| Compound | Symmetry | Case | Theory | Remark | Result |
|---|---|---|---|---|---|
| strontium calcium cobalt oxide (Sr3CaCoO6) | R-3c, no. 167 | - | r2SCAN+U | - | C11 196 GPa; C12 73.4 GPa; C13 57.9 GPa; C33 252 GPa; C44 63.7 GPa; C14 0.8 GPa |
| Rb2KTiOF5 | I4mm, no. 107 | - | r²SCAN | - | formation energy per atom -3.3 eV atom⁻¹ |
| intermetallic NiPtCuIn | F-43m, no. 216 | - | r²SCAN | - | formation energy per atom -0.2 eV atom⁻¹ |
| PrCdTl | P63/mmc | - | r²SCAN | - | optical reflectivity R at 450 nm 50 %; optical reflectivity R at 550 nm 50 %; optical reflectivity R at 633 nm 50 %; optical reflectivity R at 650 nm 51 % |
| intermetallic LaPdBi | F-43m, no. 216 | - | r2SCAN+rVV10 | - | formation energy per atom -1.1 eV atom⁻¹ |
| intermetallic Ca6Zn5Ga | Cmmm, no. 65 | - | r²SCAN | metallic, and in good metals electrons carry most of the heat | B/G 1.43; longitudinal wave velocity 4.48 km s⁻¹; transverse acoustic velocity 2.69 km s⁻¹; average sound velocity 2.98 km s⁻¹; θ_Debye 306 K; minimum lattice thermal conductivity 0.65 W m⁻¹ K⁻¹ |
| intermetallic Au4Sn2Bi3 | C2/m, no. 12 | recoil-free γ-ray resonance absorption by tin-119 | r2SCAN+rVV10 | - | Sn isomer shift relative to CaSnO3 or SnO2 2.28 mm/s; Sn Mössbauer ΔE_Q 0.57 mm/s; principal EFG component V_zz at the Sn site -6.35 ×10²¹ V/m²; asymmetry parameter η of the Sn EFG tensor 0.70 |
| silver aluminum fluoride (Ag2AlF6) | P2_1/c, no. 14 | - | r²SCAN | - | average partial charge on silver by Bader partitioning 1.09 e; average partial charge on aluminum by Bader partitioning 2.63 e; average partial charge on fluorine by Bader partitioning -0.80 e |
| intermetallic Sc2RhIn8 | P4/mmm, no. 123 | - | r²SCAN | - | λ_dip (reflectance) 400 nm; dip reflectance 55 % |
| sodium plutonium oxide (NaPu4O12) | C2/m, no. 12 | - | r²SCAN | - | volume magnetization μ_0M 0.38 T; spin polarization ratio at the Fermi level 100 % |
| KAgZnCl4 | P21/m | - | r2SCAN+rVV10 | - | d_NN(Zn–Cl) 2.23 Å; d_NN(Ag–Cl) 2.60 Å; d_NN(K–Cl) 3.05 Å |
| rhodium gold germanide (Rh3AuGe4) | Pm, no. 6 | - | r²SCAN | - | d_NN(Rh–Ge) 2.39 Å; d_NN(Au–Ge) 2.51 Å |
| K2Cu3InF12 | C2/m | - | r²SCAN | - | total magnetic moment per atom 0.0 μB/atom |
| intermetallic Sr2Zn3Ga4Sn | P-4m2, no. 115 | - | r²SCAN | - | imaginary dielectric function ε_2 (interband only) at 3 eV 20; imaginary dielectric function ε_2 (interband only) at 5 eV 5.3 |
| intermetallic CaLa8Co4 | C2/m, no. 12 | - | r²SCAN | - | number of 5d electrons per lanthanum atom in filled states 2.3; mean energy of the filled lanthanum 5d states measured from the Fermi level -1.57 eV; number of 4f electrons per lanthanum atom in filled states 0.2; mean energy of the filled lanthanum 4f states measured from the Fermi level -1.43 eV; number of 3d electrons per cobalt atom in filled states 8.0; mean energy of the filled cobalt 3d states measured from the Fermi level -1.67 eV |
| intermetallic Mg2ZrAg | P4/mmm, no. 123 | - | r²SCAN | - | bulk resistivity times mean free path along the axis where the product is largest 22.9 ×10⁻¹⁶ Ω m² |